gaseous Ga(iPr)2, name: diisopropylgallium; ωB97M-V without VV10//ωB97X-D3(BJ) (remark: not checked against measurements); average static electronic dipole polarizability 17.7 Å3
gaseous Mo(NtBu)F, name: (tert-butylimido)fluoromolybdenum; ωB97M-V without VV10//ωB97X-D3(BJ) (remark: not checked against measurements); average static electronic dipole polarizability 15.9 Å3
gaseous ZrFCl2, name: dichlorofluorozirconium; ωB97M-V without VV10//ωB97X-D3(BJ) (remark: not checked against measurements); average static electronic dipole polarizability 10.5 Å3
gaseous AgS, name: silver monosulfide; ωB97M-V without VV10//ωB97X-D3(BJ) (remark: not checked against measurements); average static electronic dipole polarizability 7.81 Å3
gaseous InMe2F, name: fluorodimethylindium; ωB97M-V without VV10//ωB97X-D3(BJ) (remark: not checked against measurements); average static electronic dipole polarizability 9.17 Å3
gaseous CuCp(thf), name: (cyclopentadienyl)(tetrahydrofuran)copper; ωB97M-V without VV10//ωB97X-D3(BJ) (remark: not checked against measurements); average static electronic dipole polarizability 18.9 Å3
gaseous WH4, name: tungsten tetrahydride; ωB97M-V without VV10//ωB97X-D3(BJ) (remark: not checked against measurements); average static electronic dipole polarizability 7.20 Å3
gaseous GeEt3Cl, name: chlorotriethylgermane; ωB97M-V without VV10//ωB97X-D3(BJ) (remark: not checked against measurements); average static electronic dipole polarizability 17.7 Å3
gaseous CoF2(NH2), name: amidodifluorocobalt; ωB97M-V without VV10//ωB97X-D3(BJ) (remark: not checked against measurements); average static electronic dipole polarizability 6.97 Å3
gaseous PH(NHMe)2, name: bis(methylamino)phosphine; ωB97M-V without VV10//ωB97X-D3(BJ) (remark: not checked against measurements); average static electronic dipole polarizability 10.5 Å3
gaseous TiBr, name: titanium monobromide; ωB97M-V without VV10//ωB97X-D3(BJ) (remark: not checked against measurements); average static electronic dipole polarizability 16.6 Å3
gaseous Ir(NH2)3, name: triamidoiridium; ωB97M-V without VV10//ωB97X-D3(BJ) (remark: not checked against measurements); average static electronic dipole polarizability 10.7 Å3
gaseous AgCl(N2), name: chloro(dinitrogen)silver; ωB97M-V without VV10//ωB97X-D3(BJ) (remark: not checked against measurements); average static electronic dipole polarizability 8.26 Å3
gaseous LaFCl2, name: dichlorofluorolanthanum; ωB97M-V without VV10//ωB97X-D3(BJ) (remark: not checked against measurements); average static electronic dipole polarizability 10.3 Å3
gaseous Rh(O2CH)3, name: tris(formato)rhodium; ωB97M-V without VV10//ωB97X-D3(BJ) (remark: not checked against measurements); average static electronic dipole polarizability 12.9 Å3
gaseous Ru(PF3)3, name: tris(trifluorophosphine)ruthenium; ωB97M-V without VV10//ωB97X-D3(BJ) (remark: not checked against measurements; a ground state's spin is unsure); average static electronic dipole polarizability 16.3 Å3
gaseous GaCpMe2, name: (cyclopentadienyl)dimethylgallium; ωB97M-V without VV10//ωB97X-D3(BJ) (remark: not checked against measurements); average static electronic dipole polarizability 16.5 Å3
gaseous MgCpBr, name: bromo(cyclopentadienyl)magnesium; ωB97M-V without VV10//ωB97X-D3(BJ) (remark: not checked against measurements); average static electronic dipole polarizability 14.0 Å3
gaseous YF2, name: yttrium difluoride; ωB97M-V without VV10//ωB97X-D3(BJ) (remark: not checked against measurements); average static electronic dipole polarizability 14.4 Å3
gaseous HfCl3(acac), name: (acetylacetonato)trichlorohafnium; ωB97M-V without VV10//ωB97X-D3(BJ) (remark: not checked against measurements); average static electronic dipole polarizability 22.6 Å3
gaseous SbMe3, name: trimethylantimony; ωB97M-V without VV10//ωB97X-D3(BJ) (remark: not checked against measurements); average static electronic dipole polarizability 12.7 Å3
gaseous BH(NEtMe), name: (ethylmethylamido)hydridoboron; ωB97M-V without VV10//ωB97X-D3(BJ) (remark: not checked against measurements); average static electronic dipole polarizability 10.0 Å3
gaseous Mg(NCO)2, name: bis(isocyanato)magnesium; ωB97M-V without VV10//ωB97X-D3(BJ) (remark: not checked against measurements); average static electronic dipole polarizability 8.88 Å3
gaseous GaH2(NH2), name: amidodihydridogallium; ωB97M-V without VV10//ωB97X-D3(BJ) (remark: not checked against measurements); average static electronic dipole polarizability 6.11 Å3